Computed values

half-Heusler MnNiSb in F-43m | DFT-PBE | computed band gap: 0.00 eV [experimental value: band gap 0 eV (C1_b half-Heusler, metallic, no gap)]
monoclinic Cr2VO5 in C2/c, no. 15 | DFT-r2SCAN | largest atomic moment: 2.25 μB | magnetisation: 0.00 T | lead of parallel spins over the best other order: -12 meV per magnetic atom
LiYPt2P2 in P-3m1 | DFT-r2SCAN | density: 9.42 g/cm³ | energy above competing phases: 62 meV/atom | cohesive energy: 5.07 eV/atom | states at Fermi level: 0.32 per eV per atom
tolbachite (CuCl2) | DFT-PBEsol | width W of the frontier d bands: 0.80 eV | strongest hopping in the frontier d bands: 0.117 eV | dimensions in which the strong hoppings join the ions: 2 | spread of the frontier d orbitals' levels: 0.00 eV